PBEsol ΔSCF on r²SCAN+rVV10 geometries gives a surface O atom (bonded to Hf, and to Si of the adsorbate; accepting an H bond from O; level with the adsorbate-free surface's top heavy atom) beside the adsorbed product of the step O-H* + SiH3(NSi2H6) → O-SiH3* + disilazane on monoclinic HfO₂(1̄11) hydroxylated to 2.3 bridged and 2.3 terminal OH groups/nm² (coverage 0.76 per nm²) (remark: its lab check passed, but had no case like this; the product may have lower forms) an O 1s binding energy (referenced to the vacuum level of the adsorbate-free surface, calibrated to one measured line) of 535.46 eV and a XPS chemical shift of O 1s from the substrate component of 0.11 eV.

PBEsol ΔSCF on r²SCAN+rVV10 geometries predicts that an O atom (bonded to Ru, and to Pd of the surface; one of 3 alike) of intact adsorbed RuO4 on bare Pd(111) slab (coverage 0.95 per nm²) (remark: its lab check passed, but had no case like this) has an O 1s core-level binding energy (CLBE, Fermi-level reference, aligned to one measured peak) of 529.87 eV.

HSE06 ΔSCF on r²SCAN+rVV10 geometries gives an O atom (bonded to Ru, and to La of the surface; one of 3 alike) of intact adsorbed RuO4 on clean hexagonal La₂O₃(0001) (coverage 0.83 per nm²) (remark: its lab check passed, but had no case like this; a little less sure, as it converged slowly) an O 1s binding energy (referenced to the vacuum level of the adsorbate-free surface, calibrated to one measured line) of 535.45 eV.

r²SCAN ΔSCF on r²SCAN+rVV10 geometries gives an O atom (bonded to 3 Al of the surface; one of 2 alike) of the adsorbed product of the step O2 → O* + O* (O2 dissociates at its O-O bond) on bare Al(111) slab (coverage 0.91 per nm²) (remark: its lab check passed, but had no case like this; the product may have lower forms) an O 1s core-level binding energy (CLBE, Fermi-level reference, aligned to one measured peak) of 530.99 eV.

r²SCAN ΔSCF on r²SCAN+rVV10 geometries predicts that a surface O atom (bonded to H and Al, and to Al of the adsorbate; donating an H bond to O; level with the adsorbate-free surface's top heavy atom) beside intact adsorbed AlMe3 on AlN(10-10), with one OH on each top Al and one H on each top N (coverage 1.08 per nm²) (remark: its lab check passed, but had no case like this; the surface is metastable, as it has a lower form) has an O 1s binding energy (referenced to the vacuum level of the adsorbate-free surface, calibrated to one measured line) of 536.94 eV.

r²SCAN ΔSCF on r²SCAN+rVV10 geometries predicts that a surface O atom (bonded to Cu, and to C of the adsorbate; 1.3 Å above the adsorbate-free surface's top heavy atom) beside reacted 1,3-dimethylimidazol-2-ylidene (turned into C5H8N2O (with O from the slab, with no bond to the surface)) on bare Cu2O(111) (coverage 0.81 per nm²) (remark: its lab check passed, but had no case like this; another termination may be more stable; the surface is metastable, as it has a lower form; includes a rearrangement of the slab; other products may be lower) has an O 1s binding energy (referenced to the vacuum level of the adsorbate-free surface, calibrated to one measured line) of 537.38 eV, a XPS chemical shift of O 1s from the substrate component of 1.65 eV, a ΔBE_initial(O 1s) vs. substrate peak of 0.06 eV and a final-state component of the O 1s CLS (referenced to the substrate line) of 1.59 eV.

PBEsol ΔSCF on r²SCAN+rVV10 geometries predicts that a surface O atom (bonded to H and Zn; accepting an H bond from O; 0.6 Å above the adsorbate-free surface's top heavy atom) beside intact adsorbed Si2H6 on hydroxylated (0001) surface of wurtzite ZnO with 5.6 bridging OH groups per nm² (coverage 0.92 per nm²) (remark: its lab check passed, but had no case like this; the slab has an unscreened polarization field; the slab's own field lowers the top's lines by roughly 0.2 eV against the substrate's; at best metastable, as a reacted form is lower; a bond of the surface opens) has an O 1s binding energy (referenced to the vacuum level of the adsorbate-free surface, calibrated to one measured line) of 534.37 eV and a XPS chemical shift of O 1s from the substrate component of 0.85 eV.

RPBE ΔSCF on r²SCAN+rVV10 geometries gives an O atom (in Cl2OW; bonded to W, and to Si and Co of the surface) of reacted WOCl4 (split into Cl2OW (on Co and Si), Cl (on Si) and Cl (on Co and Si)) on CoSi₂(111) (bare, Si-Co-Si termination) (coverage 0.91 per nm²) (remark: its lab check passed, but had no case like this; other products may be lower) an O 1s core-level binding energy (CLBE, Fermi-level reference, aligned to one measured peak) of 530.80 eV.

r²SCAN ΔSCF on r²SCAN+rVV10 geometries gives a surface O atom (bonded to 3 Mo, and to Mo of the adsorbate; 0.1 Å above the adsorbate-free surface's top heavy atom) beside intact adsorbed MoOCl4 on Mo(110), with half a layer of O in threefold hollows (2×1) (coverage 0.89 per nm²) (remark: its lab check passed, but had no case like this; partly dissociated, with a bond stretched by over 18%; at best metastable, as a reacted form is lower) an O 1s core-level binding energy (CLBE, Fermi-level reference, aligned to one measured peak) of 530.42 eV.

PBEsol ΔSCF on r²SCAN geometries gives an O atom (bonded to 2 Zr at 2.13 to 2.31 Å and 2 Hf at 2.17 to 2.30 Å; 3.5 Å from the defect's centre; 4.1 Å into the orthorhombic Hf0.5Zr0.5O2 from the electrode's outer plane that the polarization points away from) at interstitial H (1.5 Å into the orthorhombic Hf0.5Zr0.5O2 from the electrode's outer plane that the polarization points away from) in a stack of metal–insulator–metal stack of o-Hf₀.₅Zr₀.₅O₂ with W(001) as both electrodes (remark: atoms' shifts narrowly missed their lab check; one small model of the interface; the oxide's binding energies are probably too high) an O 1s XPS peak position in binding energy (E_F = 0, calibrated to one measured peak) of 531.15 eV.

PBEsol ΔSCF on r²SCAN+rVV10 geometries gives an O atom (in C2HF3O2; bonded to H and C; donating an H bond to O) of reacted CF3COOH (turned into C3H4F3O2 (with CH3 from the slab, on Si)) on amorphous SiO2 with 2.1 OSiMe3 and 2.1 OH per nm² (coverage 0.69 per nm²) (remark: its lab check passed, but had no case like this; one small patch, and a learned potential made the glass; the surface is metastable, as it has a lower form; other products may be lower) an O 1s binding energy (referenced to the vacuum level of the adsorbate-free surface, calibrated to one measured line) of 537.87 eV and a XPS chemical shift of O 1s from the substrate component of 0.33 eV.

r²SCAN ΔSCF on r²SCAN+rVV10 geometries gives an O atom (in C3H9OSi; bonded to Si, and to Zr of the surface) of reacted SiMe3(OH) (split into C3H9OSi (on Zr) and H (on O)) on clean (1̄11) face of ZrO₂ in the monoclinic phase (coverage 0.75 per nm²) (remark: its lab check passed, but had no case like this; other products may be lower) an O 1s binding energy (referenced to the vacuum level of the adsorbate-free surface, calibrated to one measured line) of 535.15 eV, a XPS chemical shift of O 1s from the substrate component of 0.00 eV, a ΔBE_initial(O 1s) vs. substrate peak of -0.72 eV and a final-state component of the O 1s CLS (referenced to the substrate line) of 0.72 eV.

PBEsol ΔSCF on r²SCAN+rVV10 geometries predicts that an O atom (bonded to H and C, and to Cu of the surface; donating an H bond to O) of intact adsorbed hexafluoroacetylacetone (enol) on bare Cu(100) slab (coverage 0.99 per nm²) (remark: its lab check passed, but had no case like this) has an O 1s core-level binding energy (CLBE, Fermi-level reference, aligned to one measured peak) of 532.49 eV.

PBEsol ΔSCF on r²SCAN+rVV10 geometries predicts that an O atom (bonded to N) of intact adsorbed Co(CO)3(NO) on 0.25 ML O(hcp)/Ru(0001)-(2×2) (coverage 0.99 per nm²) (remark: its lab check passed, but had no case like this) has an O 1s core-level binding energy (CLBE, Fermi-level reference, aligned to one measured peak) of 532.72 eV.

PBEsol ΔSCF on r²SCAN+rVV10 geometries gives an O atom (bonded to Ga and As of the surface) of adsorbed atomic O on clean GaAs(110) surface (coverage 0.74 per nm²) (remark: its lab check passed, but had no case like this; a bond of the surface opens) an O 1s binding energy (referenced to the vacuum level of the adsorbate-free surface, calibrated to one measured line) of 534.92 eV.

PBEsol ΔSCF on r²SCAN+rVV10 geometries predicts that an O atom (bonded to Ru) of intact adsorbed RuO4 on bare Pt(111) (coverage 0.94 per nm²) (remark: its lab check passed, but had no case like this; a charge-transfer final state, so the main line may lie higher) has an O 1s core-level binding energy (CLBE, Fermi-level reference, aligned to one measured peak) of 529.38 eV.

r²SCAN ΔSCF on r²SCAN+rVV10 geometries predicts that a surface O atom (bonded to 3 Y, and to Mo of the adsorbate; 0.2 Å below the adsorbate-free surface's top heavy atom) beside reacted MoO2Cl2 (split into ClMoO2 (on O and Y) and Cl (on Y)) on bixbyite Y₂O₃(111) fluorinated to 3.1 bridge-bonded F atoms nm⁻² (coverage 0.52 per nm²) (remark: its lab check passed, but had no case like this; other products may be lower) has an O 1s binding energy (referenced to the vacuum level of the adsorbate-free surface, calibrated to one measured line) of 536.53 eV, a XPS chemical shift of O 1s from the substrate component of 2.56 eV, a ΔBE_initial(O 1s) vs. substrate peak of 2.55 eV and a final-state component of the O 1s CLS (referenced to the substrate line) of 0.01 eV.

PBEsol ΔSCF on r²SCAN+rVV10 geometries gives a surface O atom (bonded to H and 2 Al, and to W of the adsorbate; 0.1 Å above the adsorbate-free surface's top heavy atom) beside the adsorbed product of the step O-H* + O-WCl4* → (O)2WCl3* + HCl (earlier: WCl5 binds at O-H and loses Cl as HCl) on hydroxylated (0001) surface of α-Al₂O₃ with a bridging OH density of 15.3 nm⁻² (coverage 0.73 per nm²) (remark: its lab check passed, but had no case like this; the product may have lower forms) an O 1s binding energy (referenced to the vacuum level of the adsorbate-free surface, calibrated to one measured line) of 536.51 eV and a XPS chemical shift of O 1s from the substrate component of 2.17 eV.

r²SCAN ΔSCF on r²SCAN+rVV10 geometries gives an O atom (bonded to N, and to W of the surface) of intact adsorbed N2O on bare W(110) slab (coverage 0.88 per nm²) (remark: its lab check passed, but had no case like this; at best metastable, as a reacted form is lower) an O 1s core-level binding energy (CLBE, Fermi-level reference, aligned to one measured peak) of 530.62 eV.

PBEsol ΔSCF on r²SCAN geometries predicts that an added O atom (bonded to 3 Hf at 2.07 to 2.11 Å; 3.8 Å into the monoclinic HfO2(010) from the electrode's outer plane) at interstitial O (3.8 Å into the monoclinic HfO2(010) from the electrode's outer plane) in a stack of monoclinic HfO2(010) between Mo(110) electrodes with 5.6 more O per nm² (remark: atoms' shifts narrowly missed their lab check; one small model of the interface; includes a wider rearrangement of the stack; atoms move off their sites; the oxide's binding energies are probably too high) has an O 1s XPS peak position in binding energy (E_F = 0, calibrated to one measured peak) of 530.91 eV.

LAK ΔSCF on r²SCAN geometries gives an O atom (bonded to 2 Hf at 2.00 to 2.20 Å and 1 Ta at 2.02 Å; 3.7 Å from the defect's centre; 1.8 Å into the monoclinic HfO2(001) from the electrode's outer plane) at Al on Hf's site (3.2 Å into the monoclinic HfO2(001) from the electrode's outer plane) in a stack of m-phase HfO₂(001) contacted on both sides by TaN(001) (remark: atoms' shifts narrowly missed their lab check; one small model of the interface; the stack has a lower, rebuilt form; includes a wider rearrangement of the stack; atoms move off their sites; the oxide's binding energies are probably too high) an O 1s XPS peak position in binding energy (E_F = 0, calibrated to one measured peak) of 531.05 eV.

r²SCAN ΔSCF on r²SCAN+rVV10 geometries gives an O atom (in C5MoO5; bonded to C, and to Si of the surface; O-C 1.35 Å, O-surface Si 1.66 Å) of reacted Mo(CO)6 (split into C5MoO5 (on N and Si) and CO (on N and Si)) on clean β-Si₃N₄(0001) surface (coverage 0.67 per nm²) (remark: its lab check passed, but had no case like this; the surface is metastable, as it has a lower form; other products may be lower) an O 1s binding energy (referenced to the vacuum level of the adsorbate-free surface, calibrated to one measured line) of 538.20 eV.

r²SCAN ΔSCF on r²SCAN+rVV10 geometries predicts that a surface O atom (bonded to 2 Ga, and to Hf of the adsorbate; 1.4 Å below the adsorbate-free surface's top heavy atom) beside the adsorbed product of the step O-Hf(NEtMe)3* + H2O → O-Hf(NEtMe)2(OH)* + HNEtMe (earlier: Hf(NEtMe)4 binds at O-H and loses NEtMe as HNEtMe) on am-InGaZnO₄ with a surface OH concentration of 6.9 per nm² (coverage 0.86 per nm²) (remark: its lab check passed, but had no case like this; one small patch, and a learned potential made the glass; the surface is metastable, as it has a lower form; the product may have lower forms) has an O 1s binding energy (referenced to the vacuum level of the adsorbate-free surface, calibrated to one measured line) of 535.04 eV, a XPS chemical shift of O 1s from the substrate component of 0.50 eV, a ΔBE_initial(O 1s) vs. substrate peak of 0.00 eV and a final-state component of the O 1s CLS (referenced to the substrate line) of 0.50 eV.

HSE06 ΔSCF on r²SCAN+rVV10 geometries predicts that a surface O atom (bonded to H and In, and to Ga of the adsorbate; 0.7 Å above the adsorbate-free surface's top heavy atom) beside the adsorbed product of the step O-H* + GaMe3 → O-GaMe2* + CH4 on hydroxylated bixbyite In2O3(111), with 3.4 bridging OH per nm² (coverage 0.56 per nm²) (remark: its lab check passed, but had no case like this; the product may have lower forms) has an O 1s binding energy (referenced to the vacuum level of the adsorbate-free surface, calibrated to one measured line) of 535.88 eV and a XPS chemical shift of O 1s from the substrate component of 2.06 eV.